Computed values

Formula & Space group & Case & Theory & Remark & Result \\
\hline
gas-phase dissociative ionization e⁻ + GeEtCl → GeEt + Cl⁺ + 2 e⁻ & - & - & CCSD(T)//ωB97X-D3(BJ) & not checked against measurements & thermochemical threshold at 0 K 17.03 eV \\
α-cristobalite SiO2(101) with 4.9 single silanols per nm² & - & C atom (in C6H19AlN3; bonded to 3 H and N; C-N 1.44 Å; one of 4 alike) of reacted Al(NMe2)3 (turned into C6H19AlN3 (with H from the slab, on O)), coverage 0.61 per nm² & r2SCAN ΔSCF on r2SCAN+rVV10 geometries & its lab check passed, but had no case like this; other products may be lower & C 1s core ionization energy (relative to the vacuum level of the surface with no adsorbate, calibrated using one experimental peak) 291.18 eV \\
SiBr$_2$I* → SiBrI* + Br* on the Si-terminated C54-TiSi$_2$(111) surface & - & - & rev-vdW-DF2 & this method missed its lab check & forward barrier E$_a$,fwd, referenced to the adsorbed reactant 0.16 eV \\
the reaction MoHCp2* → MoCp2* + H* on Si-terminated Mo3Si(110) & - & - & harmonic transition-state theory on rev-vdW-DF2 & this method missed its lab check on barriers & decadic logarithm of the forward rate coefficient in s⁻¹ at 200 °C 9.5; decadic logarithm of the forward rate coefficient in s⁻¹ at 300 °C 10.4; decadic logarithm of the forward rate coefficient in s⁻¹ at 400 °C 11.0; log10 of the reverse reaction rate per site in s⁻¹ at unit coverages and 300 °C 10.0 \\
elementary step CH$_2$CH(CH)O* + * → CHCH(CH)O* + H* on Ir(211) & - & - & rev-vdW-DF2 & - & d(C–H) at the transition state for the bond being cleaved 1.42 angstrom; rigid-slab imaginary frequency at the first-order saddle point, given as a positive number 587 1/cm; transition-state net Bader charge of the adsorbate -0.69 e; ΔE$_{ZPE}$‡ for the forward reaction -0.15 eV \\
Ru(0001), with a quarter layer of O in hcp hollows (2×2) & - & C atom (in C2H6N; bonded to 3 H and N; C-N 1.47 Å) of the adsorbed product of the step Ti(NMe2)4 → Ti(NMe2)3* + NMe2*, coverage 0.99 per nm² & RPBE ΔSCF on r2SCAN+rVV10 geometries & not checked against measurements; the product may have lower forms & C 1s core-level shift (CLS) from C bonded to 3 H and one N in an isolated TDMAT molecule, referred to the vacuum level by adding the adsorbate-free slab's work function -0.51 eV \\
Pca2_1 ZrO$_2$ (110) slab in vacuum (8 cation layers) & - & polar axis [001], F-substituted surfaces, 2 O per 37 Å² on each face exchanged for 2 F apiece & r2SCAN+rVV10 & not checked against measurements & ⟨d$_{bond}$⟩ in cation layer 1 from the surface (both faces averaged) 2.057 angstrom; ⟨d$_{bond}$⟩ in cation layer 2 from the surface (both faces averaged) 2.127 angstrom; ⟨d$_{bond}$⟩ in cation layer 3 from the surface (both faces averaged) 2.140 angstrom; ⟨d$_{bond}$⟩ in cation layer 4 from the surface (both faces averaged) 2.141 angstrom \\
YSi & Cmcm & 0.2 at.% excess Si & PBEsol + dilute-defect thermodynamics & the same calculation in r2SCAN missed its lab check on diffusion in compounds; a lower path may exist & total effective activation energy Q$_c$ for diffusion parallel to the c axis by the Si antisite/vacancy defect pair at 300 °C, sum of formation and migration terms 2.31 eV; Q$_{2V}$,eff (∥ c, 300 °C), E$_f$,2V + E$_m$,2V 5.18 eV; c-axis effective activation energy for diffusion mediated by Si interstitials at 300 °C, E$_f$ + E$_m$ 2.49 eV \\